Computed values

formula & space group & method & energy of formation [eV per atom] \\
\hline
CsSbS$_2$ & No. 15 & DFT (r2SCAN) & -0.87 \\
Na2PtCl4 & P4/m & DFT (r2SCAN) & -1.41 \\
K3NaP2O6F2 & P-3m1 & r²SCAN+rVV10 & -2.65 \\
SrPb(BO3)2 & R-3 & DFT (r2SCAN) & -2.34 \\